crystal	space group	functional	result
SrMgAl3	I-4m2, no. 119	PBEsol	stiffness matrix element C33 114.4 GPa; stiffness matrix element C44 46.56 GPa; direction-averaged ωp 4.093 eV; bare in-plane plasma frequency ωp,ab 4.623 eV; bare c-axis plasma frequency ωp,c 2.739 eV; (ρλ)_avg over directions 22.35 10⁻¹⁶ Ω m²
TaW3	Cmcm, no. 63	HSE06	mean density of states in a window of roughly ±0.2 eV centred on EF 0.264 states/eV per atom
CdZn2Te3	Cmc21, no. 36	r2SCAN	lowest Γ-point phonon frequency excluding acoustic modes (imaginary reported as negative) 30.30 1/cm; Tr(κL)/3 at 300 K 5.488 W/(m·K); average κL at 300 K (isotopically pure) 5.605 W/(m·K)
Sc2HfIr2	P-3m1, no. 164	PBEsol	mean density of states in a window of roughly ±0.2 eV centred on EF 0.585 states/eV per atom